According to r2SCAN+rVV10, isopropoxodimethylaluminium adsorbed on a full inhibitor layer of butanethiol (bound by BuSH → C4H9S* + ½ H2; 6.1 per nm²) on bare Cu(111) slab (cell footprint 1.48 nm²) has a minimum interatomic distance between Al of the adsorbed molecule and H of the inhibitor layer of 2.56 Å, a height of the precursor Al atom above the topmost heavy atom of the undisturbed layer of 3.1 Å and a net charge of the adsorbed molecule by Bader charge analysis of 0.01 e.